ferroelectric orthorhombic hafnium oxide, [100] axis strained uniaxially by +3%; HSE06@PBE; computed band gap 6.35 eV; vs experimental value: unstrained HfO2 (phase not stated): band gap = 5.65 eV (300 K)